{"formula": "cubic Zn4B6O13", "sg": "I-43m", "xc": "r²SCAN", "density [g/cm^3]": 4.27, "ΔE vs. competing phases [meV atom⁻¹]": -39, "E_coh per atom [eV atom⁻¹]": 5.78}
{"formula": "TaNb2Te4", "sg": "P21/m", "xc": "r²SCAN+rVV10", "density [g/cm^3]": 8.03, "ΔE vs. competing phases [meV atom⁻¹]": 16, "E_coh per atom [eV atom⁻¹]": 5.05, "DOS(E_F) [per eV per atom]": 0.44}
{"formula": "trigonal silver dicyanamide (AgC2N3)", "sg": "P3121", "xc": "r²SCAN+rVV10", "density [g/cm^3]": 3.60, "ΔE vs. competing phases [meV atom⁻¹]": 411, "E_coh per atom [eV atom⁻¹]": 5.11}
{"formula": "monoclinic rubidium tantalum copper phosphide Rb5TaCu2P4", "sg": "P21/c", "xc": "r²SCAN", "density [g/cm^3]": 3.95, "ΔE vs. competing phases [meV atom⁻¹]": 18, "E_coh per atom [eV atom⁻¹]": 3.25}
{"formula": "rock-salt ScS", "sg": "Fm-3m", "measured": "density 3.66 g/cm³ (NaCl type, 298 K)", "xc": "r²SCAN", "density [g/cm^3]": 3.62, "ΔE vs. competing phases [meV atom⁻¹]": 16, "E_coh per atom [eV atom⁻¹]": 5.60, "DOS(E_F) [per eV per atom]": 0.51}
{"formula": "Li6BeO4", "sg": "P-4m2", "xc": "r²SCAN", "density [g/cm^3]": 2.27, "ΔE vs. competing phases [meV atom⁻¹]": 152, "E_coh per atom [eV atom⁻¹]": 4.25}
{"formula": "trigonal lithium magnesium tin fluoride Li10MgSn6F36", "sg": "P312", "xc": "r²SCAN+rVV10", "density [g/cm^3]": 2.94, "ΔE vs. competing phases [meV atom⁻¹]": 76, "E_coh per atom [eV atom⁻¹]": 4.32}
{"formula": "trigonal potassium dithionate (K2S2O6)", "sg": "P321", "measured": "density 2.27 g/cm³ (hexagonal)", "xc": "r²SCAN", "density [g/cm^3]": 2.28, "ΔE vs. competing phases [meV atom⁻¹]": 27, "E_coh per atom [eV atom⁻¹]": 4.24}
{"formula": "Sr2Pt", "sg": "R-3m", "xc": "GGA-PBEsol", "density [g/cm^3]": 5.58, "DOS(E_F) [per eV per atom]": 0.36}
{"formula": "hexagonal gold niobium sulfide AuNbS2", "sg": "P63/mmc", "xc": "r²SCAN", "density [g/cm^3]": 7.82, "ΔE vs. competing phases [meV atom⁻¹]": -38, "DOS(E_F) [per eV per atom]": 0.05}
{"formula": "triclinic Ca3Ru(CN)4", "sg": "P-1", "xc": "r²SCAN+rVV10", "density [g/cm^3]": 3.01, "E_coh per atom [eV atom⁻¹]": 5.92}
{"formula": "body-centered cubic silver phosphate", "measured": "density 6.37 g/cm³", "xc": "r²SCAN+rVV10", "density [g/cm^3]": 6.49, "ΔE vs. competing phases [meV atom⁻¹]": 10, "E_coh per atom [eV atom⁻¹]": 4.30}
{"formula": "hexagonal uranium iridium boride UIr3B2", "sg": "P6/mmm", "xc": "r²SCAN", "density [g/cm^3]": 17.11, "ΔE vs. competing phases [meV atom⁻¹]": -22, "E_coh per atom [eV atom⁻¹]": 7.15, "DOS(E_F) [per eV per atom]": 0.36}
{"formula": "tetragonal palladium thallium hydride PdTl2H4", "sg": "I4/mmm", "xc": "r²SCAN+rVV10", "density [g/cm^3]": 8.24, "ΔE vs. competing phases [meV atom⁻¹]": 253, "E_coh per atom [eV atom⁻¹]": 2.47, "DOS(E_F) [per eV per atom]": 0.22}
{"formula": "Tl2YSbS4", "sg": "R-3m", "xc": "r²SCAN", "density [g/cm^3]": 5.94, "ΔE vs. competing phases [meV atom⁻¹]": 30, "E_coh per atom [eV atom⁻¹]": 3.88}
{"formula": "PbS", "sg": "Cmcm", "measured": "PbS (Fm-3m): cohesive energy 570 kJ/mol, or 2.95 eV per atom (heats of formation); PbS (galena, Fm-3m): density 7.6 g/cm³", "xc": "r²SCAN", "density [g/cm^3]": 7.44, "E_coh per atom [eV atom⁻¹]": 3.53}
{"formula": "double perovskite Ba2InSbO6", "measured": "Ba2InSbO6 (tetragonal): density 7.33 g/cm³", "xc": "r²SCAN", "density [g/cm^3]": 7.08, "ΔE vs. competing phases [meV atom⁻¹]": -73, "E_coh per atom [eV atom⁻¹]": 5.02}
{"formula": "trigonal intermetallic RhPt2Bi3", "sg": "P3m1", "xc": "r²SCAN+D4", "density [g/cm^3]": 13.33, "ΔE vs. competing phases [meV atom⁻¹]": 137, "DOS(E_F) [per eV per atom]": 0.56}
{"formula": "Zn2PCl", "sg": "Pna21", "xc": "r²SCAN", "density [g/cm^3]": 3.72, "ΔE vs. competing phases [meV atom⁻¹]": 19, "E_coh per atom [eV atom⁻¹]": 2.58}
{"formula": "tetragonal Ba2ZnO2Te", "sg": "P4/mmm", "xc": "r²SCAN", "density [g/cm^3]": 6.22, "ΔE vs. competing phases [meV atom⁻¹]": 84, "E_coh per atom [eV atom⁻¹]": 4.38}
{"formula": "D022 titanium trialuminide", "measured": "density 3.3 g/cm³", "xc": "GGA-PBEsol", "density [g/cm^3]": 3.44, "DOS(E_F) [per eV per atom]": 0.42}
{"formula": "rhombohedral barium tungsten oxide Ba3W2O9", "sg": "R-3m", "xc": "r²SCAN", "density [g/cm^3]": 7.71, "ΔE vs. competing phases [meV atom⁻¹]": -2, "E_coh per atom [eV atom⁻¹]": 6.32}
{"formula": "monoclinic tantalum molybdenum sulfide TaMoS4", "sg": "Pm", "xc": "r²SCAN+rVV10", "density [g/cm^3]": 6.01, "ΔE vs. competing phases [meV atom⁻¹]": 10, "E_coh per atom [eV atom⁻¹]": 5.53, "DOS(E_F) [per eV per atom]": 0.35}
{"formula": "sulvanite-type copper vanadium selenide", "xc": "r²SCAN", "density [g/cm^3]": 5.32, "ΔE vs. competing phases [meV atom⁻¹]": -131, "E_coh per atom [eV atom⁻¹]": 3.88}